Calculated properties

formula  system  method  remark  Ti-N distance in the transition state (breaking bond) [Å]  magnitude of the transition state's imaginary frequency (rigid slab) [cm-1]  net Bader charge on the adsorbate in the transition state [e]  zero-point correction to the forward barrier [eV]
reaction Ti(N(CH3)2)2Cl2* → Ti(N(CH3)2)Cl2* + N(CH3)2* on Al-terminated γ-TiAl(110) precovered with 3.7 N(CH3)2 per nm²  1.37 nm² surface supercell  rev-vdW-DF2  the layer rearranges into a higher form than its reference, and a lower one may exist  2.89  52  -1.93  0.11